| crystal | space group | system | functional | E_strained − E_unstrained [meV atom⁻¹] | uniaxial tensile stress (negative in compression) [GPa] |
|---|---|---|---|---|---|
| monoclinic Ge2 S1 Se3 | C2 | uniaxial strain ε = -1.6% along [001] | DFT (PBE) | 0.469 | -0.327 |